At the r2SCAN+rVV10//rev-vdW-DF2 level, the surface reaction (CH$_{3}$)$_{3}$CNH$_{2}$* → CH$_{3}$C(CH$_{2}$)(CH$_{3}$)NH$_{2}$* + H* over Rh(111) at a Me-amd coverage of 2.5 per nm² (1.57 nm² cell, Me-amd: N,N'-dimethylacetamidinate) (remark: the same calculation in rev-vdW-DF2 missed its lab check on clean surfaces' barriers; the slab's lower magnetic state isn't used) shows an activation energy from the adsorbed reactant of 0.69 eV. At the rev-vdW-DF2 level, the reaction Ir(C2H4)2(acac)* → Ir(C2H4)(acac)* + C2H4* on Ir(211) precovered with 2.2 B per nm² (1.82 nm² cell, acac: acetylacetonate) (remark: this method missed its lab check on clean surfaces' barriers; it may split as it lands; DFT didn't follow the whole path) shows an activation energy from the adsorbed reactant of 0.24 eV.